DFT results

10-cation-layer α-Ga<sub>2</sub>O<sub>3</sub>(10-10) slab (corundum, R-3c) in vacuum, hkl relative to a 5.0 Å × 5.0 Å × 13.4 Å cell, unpassivated by one-shot HSE06 on r2SCAN+rVV10 orbitals and geometries (remark: not checked against measurements; the k-mesh can miss a band edge) → average bulk-based EA of the two surfaces 4.01 eV
Cu in Fm-3m, free-standing 1.14 nm thick (110) film, 9 atomic layers, with 5.5 N atoms/nm² adsorbed in an ordered layer on the top face, 300 K, current along [1-10] by RPBE on rescaled r2SCAN geometries (remark: not checked against measurements) → ballistic conductance per unit width at E − E<sub>F</sub> = -0.2 eV 7.58 G₀/nm, ballistic conductance per unit width at E − E<sub>F</sub> = -0.1 eV 9.02 G₀/nm, ballistic conductance per unit width at E − E<sub>F</sub> = +0.1 eV 7.98 G₀/nm, ballistic conductance per unit width at E − E<sub>F</sub> = +0.2 eV 7.38 G₀/nm
rhombohedral LiNbO<sub>3</sub> in R3c, Re replacing Nb by hybrid DFT (HSE06) (remark: spin-orbit coupling matters here, and is left out; less sure for a partly filled d or f shell; the carriers may be the host's own; a charge may not be stable; the host's gap is unsure) → ε(−/4−) − E<sub>v</sub> 4.80 eV, E<sub>c</sub> − ε(−/4−) 0.33 eV
tetragonal (P42/nmc) Hf<sub>0.75</sub>Zr<sub>0.25</sub>O<sub>2</sub>:Sc with Sc at a cation-site fraction of 12.5% and compensating V_O at an O-site fraction of 3.12%, stress-free, Hf<sub>21</sub>Zr<sub>7</sub>Sc<sub>4</sub>O<sub>62</sub> SQS supercell, one configuration by DFT-PBEsol (remark: not checked against measurements; the tetragonal cell is distorted, and is tetragonal only on average) → tr(ε<sub>∞</sub>)/3 5.21
clean GaAs(001)-c(4×4)β, strained by −3.0% in its plane, neutral P atom on As's site, A = 1.20 nm² per surface cell by r2SCAN+rVV10 (remark: this method missed its lab check) → energy change on moving the substituent from the eighth atomic layer to the outermost layer (negative if favourable) 0.45 eV, segregation energy from the eighth atomic layer to the second atomic layer (a fourfold site next to two anions) (negative if favourable) 0.10 eV, segregation energy from the eighth atomic layer to the second atomic layer (a threefold site next to one anion) (negative if favourable) 0.28 eV, E<sub>seg</sub>, L8 → L4 (negative if favorable) -0.09 eV, segregation energy E(L6) − E(L8) 0.01 eV
Ti<sub>5</sub>Si<sub>3</sub> in P6<sub>3</sub>/mcm, vacancy-assisted Nb migration, Ti-site substitutional–vacancy pair, vacancy also on the Ti site by optB86b-vdW on r2SCAN geometries (remark: not checked against measurements) → solute–vacancy binding energy (positive = attractive) 0.03 eV
an O vacancy with added H near the interface of amorphous HfO2 on amorphous SiO2, 5.5 Å into the amorphous SiO2 from interface 1 by HISS (remark: one site in one model; a metastable level in HSE06; the passivant doesn't stay bonded at the defect; the same calculation in HSE06 missed its lab check) → Fermi level above the amorphous HfO<sub>2</sub> VBM at which charge states +3 and +2 have equal formation energy 2.81 eV
hydroxylated hexagonal La2O3(0001), with 10.0 OH per nm², N atom (in C4H13N2OTi; bonded to 2 C and Ti; one of 2 alike) of the adsorbed product of the step O-Ti(NMe2)3* + H2O → O-Ti(NMe2)2(OH)* + HNMe2 (earlier: Ti(NMe2)4 binds at O-H and loses NMe2 as HNMe2), coverage 0.83 per nm² by r2SCAN ΔSCF on r2SCAN+rVV10 geometries (remark: not checked against measurements; one of several forms of this termination; the surface is metastable, as it has a lower form; the product may have lower forms) → initial-state part of the N 1s shift (relative to N bonded to 2 C and Ti in gaseous Ti(NMe2)4) -0.80 eV
indium on the hafnium site near the interface of a-HfO<sub>2</sub> on a-InGaZn<sub>4</sub>O<sub>7</sub>, 0.6 Å from interface 2 in a-HfO<sub>2</sub>, coordinated by 7 O by TASK (remark: one site in one model; shallow levels aren't counted) → most stable defect charge state with the Fermi energy at the amorphous InGaZn<sub>4</sub>O<sub>7</sub> valence-band edge 1 e, equilibrium defect charge in the n-type limit, E<sub>F</sub> = E<sub>C</sub> of amorphous InGaZn<sub>4</sub>O<sub>7</sub> -1 e
clean, dimerized Si<sub>0.5</sub>Ge<sub>0.5</sub>(100) with p(2x2) dimer buckling, Hf atom (bonded to 4 Cl, and to 2 Ge of the surface) of intact adsorbed HfCl4, at a coverage of 0.82/nm² by r2SCAN ΔSCF on r2SCAN+rVV10 geometries (remark: not checked against measurements; one random arrangement of the alloy; less sure for a transition metal in a compound) → Hf 4f7/2 initial-state shift vs. Hf bound to 4 Cl in HfCl<sub>4</sub>(g) 0.31 eV
hydroxylated (-111) surface of monoclinic HfO<sub>2</sub> with 2.3 terminal and 2.3 bridging OH groups per nm², N atom (in C10H24N3W; bonded to C and W, and to Hf of the surface) of the adsorbed product of the step O-H* + W(NtBu)2(NMe2)2 → O-W(NtBu)2(NMe2)* + HNMe2, at a coverage of 0.76/nm² by r2SCAN+rVV10 (remark: the product may have lower forms) → N-C bond distance 1.50 Å, N-W bond distance 1.89 Å, nitrogen–hafnium bond distance to the surface 2.29 Å, height h above the top non-H atom of the adsorbate-free slab 0.7 Å
amorphous In-Ga-Zn oxide (In:Ga:Zn = 1:3:2), O atom (bonded to 2 In and 2 Ga; 2.97 Å from the defect) (the lower in shift of 2 such) at interstitial H (charge -1; as a hydroxyl; nearest metals Zn at 2.7 Å, Ga at 2.7 Å, Ga at 2.9 Å, In at 2.9 Å and Ga at 3.2 Å) by DFT (r2SCAN) (remark: not checked against measurements; a learned potential made the glass; metals trap two of the electrons, and in HSE06 such forms are almost never as stable as charge +1; without the cell's charged background, about 0.2 eV higher per unit of positive charge; with the core hole its sign may differ) → initial-state O 1s binding energy relative to the average for oxygen in the defect-free film 0.44 eV, initial-state contribution to the O 1s binding energy shift, referenced to the same atom with no defect present -0.03 eV
OH-terminated α-cristobalite SiO<sub>2</sub>(101) with 4.9 single Si-OH groups per nm², band of the Si-O stretch of O bonded to Mo and Si (mixed with the Mo-O stretch of O bonded to Mo and Si; one mode per cell) at the reacting site before the step O-MoOCl3* + H2S → O-MoOCl2(SH)* + HCl (earlier: MoOCl4 binds at O-H and loses Cl as HCl), in-plane cell area of 1.6 nm² by DFT-PBEsol → mean bond distance of the stretching bonds 1.668 Å
Ga-vacancy defect near the interface of a pseudomorphically strained Al<sub>0.5</sub>Ga<sub>0.5</sub>N epilayer on GaN(0001), d = 1.6 Å from interface 1 into Al<sub>0.5</sub>Ga<sub>0.5</sub>N, the Ga face (0001) of GaN against Al<sub>0.5</sub>Ga<sub>0.5</sub>N, 4-fold N coordination by hybrid DFT (HSE06) (remark: one site in one model; shallow levels aren't counted; the defect moves or rebonds away from this site) → most stable defect charge state with the Fermi energy at the valence-band maximum of GaN 3 e, stable defect charge state at E<sub>F</sub> = E<sub>C</sub> of GaN -3 e
the reaction SiH3I* → SiH2I* + H* on Sc/Si-terminated ScSi(010) (axes c < a < b) by harmonic transition-state theory on RPBE//rev-vdW-DF2 (remark: the path may rise further; the barrier may be far too high, as the path may not begin at the reactant's lowest pose; it probably has a faster way to split; only an estimate, as no saddle converged) → log10 of the reactive sticking coefficient at 300 °C -2.7
wurtzite GaN in P63mc, Sn on Ga's site next to interstitial H, charge +1, spin 1/2, about Cs symmetry, nucleus: H with 1 N at 1.03 Å, part of the defect, 3.57 Å from the atom with the most spin by hybrid DFT (HSE06) (remark: this charge is never the stable one) → ¹H isotropic hyperfine coupling constant 137 MHz, ¹H dipolar hyperfine coupling T (A∥ = a<sub>iso</sub> + 2T) 3.07 MHz, net spin within the atom's Voronoi cell 0.054 electrons, atomic s spin population ρ<sub>s</sub> (PAW sphere) 0.033 electrons, p-projected spin magnetization within the atom's PAW sphere -0.001 electrons